## IrSbTe in Pca21
MACE-MPA-0 (machine-learned potential) results
cell volume per atom: 22.6 A^3/atom

## AuRhO2(10-10) slab in No. 194, 10.6 Å thick layer
DFT-PBEsol results
surface energy γ: 1.15 J m-2

## La4CuO7 in No. 12
DFT (r2SCAN) results
cell parameter a: 13.36 angstrom
b-axis length: 4.052 angstrom
length of lattice vector c: 9.205 angstrom

## Li2IrSi3(10-10) slab in No. 194, 12.9 Å thick layer
DFT (r2SCAN) results
N(E) within ~0.2 eV of EF: 0.230 states/eV per atom

## BeTlBr3(001) slab in No. 12, 21.7 Å thick layer
hybrid DFT (HSE06) results
calculated lowest direct band-gap energy E_dir: 4.824 eV

## Ta4VN5 in No. 187, neutral oxygen interstitial (O_i), 40-atom cell, μi = μi(pure element)
hybrid DFT (HSE06) results
remark: doubtful: it includes the strain energy of another functional's geometry
energy of formation: 5.01 eV

## RuCo2NiAl4 in No. 123, neutral aluminum vacancy defect (v_Al), 32-atom simulation cell
hybrid DFT (HSE06) results
remark: doubtful: the average over energy may be far from the value at the Fermi level itself, and can even change the other way
N(E) within ~0.4 eV of EF: 0.246 states/eV per atom

## TiNbGaC in No. 186
hybrid DFT (HSE06) results
N(E) within ~0.4 eV of EF: 0.252 states/eV per atom

## Ta3NbS8 in R-3m
r²SCAN+D3(BJ) results
enthalpy of formation: -1.26 eV per atom

## YFeSi(100) slab in No. 129, 8.0 Å thick layer
DFT-PBEsol results
magnetization M: 0.21 Bohr magnetons per atom

## Sc2SnO2(100) slab in No. 139, 3.6 Å thick layer
SG4 results
calculated electronic band gap: 0.00 eV

## CuSO4, N substituting for O (1-fold site) in a sheet, 1 in 16
r²SCAN+D3(BJ)-ATM results
remark: not the ground state
energy of substitution: 3.99 eV